Calculated properties

Calculations on ScIrGa (100) (space group Pnma) (6.3 Å thick film) with DFT-HSE06 yield a work function of 3.13 eV.
Calculations on a (100) film of Ir8Rh (about 8 Å thick ({110} on the underlying cubic axes), with Ni for the outermost Ir) with DFT-PBEsol yield a work function of 4.71 eV.
With DFT-PBEsol, we obtain for a (100)-oriented film of Ba2TaAs3 (film thickness ~13 Å, plane indexed on the ordered lattice) a work function of 2.31 eV.
With DFT (LDA), we obtain for a 2D form of Zr3NbSe8 (space group R-3m) (1-layer slab) a work function of 5.41 eV.
With DFT-PBEsol, we obtain for Cu5Zn6 (010) (space group Immm) (9.4 Å thick film) a work function of 4.43 eV.
With DFT-PBEsol, we obtain for Ti2VSi2Ge (010) (space group Cmmm) (10.7 Å thick film) a work function of 3.92 eV.
Calculations on InBi (010) (space group Pmmn) (8.5 Å thick film) with DFT-PBEsol (remark: doubtful) yield a work function of 4.39 eV.
Calculations on a (0001) film of CrPd3Cu3 (about 11 Å thick (on the ordered crystal's own axes), with Mn for the outermost Cr) with DFT-HSE06 (remark: doubtful: the cells may be in different spin or electronic states, so their differences needn't come from the stated change) yield a work function of 4.73 eV.
With DFT-HSE06, we obtain for ZrCo2Ni4 (101) (space group I4/mmm) (11.0 Å thick film) (remark: doubtful) a work function of 4.53 eV.
With r²SCAN+rVV10, we obtain for Sc2IrAl (110) (space group P4/mmm) (11.6 Å thick film) a work function of 4.13 eV.
With r²SCAN+SOC, we obtain for Y2ScGe2 (100) (space group P4/mbm) (7.3 Å thick film) a work function of 3.08 eV.
With MS-B86bl, we obtain for Cu2SnTe3 (010) (space group Imm2) (12.9 Å thick film) (remark: doubtful) a work function of 4.38 eV.
With DFT (LDA), we obtain for Ru3Co2Ni (11-20) (space group P3m1) (7.9 Å thick film) a work function of 4.41 eV.
With DFT-PBEsol, we obtain for LaNiAu2 (001) (space group Cmcm) (7.5 Å thick film) a work function of 4.33 eV.
With DFT-PBEsol, we obtain for Sc2As (100) (space group P4/nmm) (11.8 Å thick film) a work function of 3.44 eV.
Calculations on the (100) surface of Pd2AuIn2 (space group P4/mbm) (3.7 Å film) with DFT-PBEsol yield a work function of 4.58 eV.